Computed values

hexagonal La2O3 [P-3m1], Sc on La's site, charge +1, spin 1/2, about Cs symmetry, nucleus: La with 7 O at 2.34 to 2.80 Å, 2.8 Å from the atom with the most spin, mean of 2 alike by r²SCAN on HSE06 geometries (remark: the isotropic part lacks core polarization) -> isotropic part of the ¹³⁹La hyperfine tensor -12.9 MHz, b(¹³⁹La) (A∥ = a_iso + 2b) -1.08 MHz